DFT results

Q: What does DFT (r2SCAN) give for Ti₂RhPtGa₂ intermetallic [P-6m2]?
A: The abs(m_spin) on Ti (SOC) is 0.40 Bohr magnetons.